First-principles data

| Crystal | Symmetry | Theory | Computed smallest direct gap [eV] | observed |
|---|---|---|---|---|
| strontium chloride (SrCl2) | Pnnm | r²SCAN | 5.976 | SrCl2 (Fm-3m): band gap = 7.5 eV |